Calculated properties

Compound; Symmetry; Case; Method; Lowest ω_opt(Γ) (< 0 if imaginary) [cm^-1]
ordered Ge0.25Si0.75; No. 156; +3% biaxial strain in the (0001) plane, other dimensions held; GFN1-xTB (tight binding); 81.11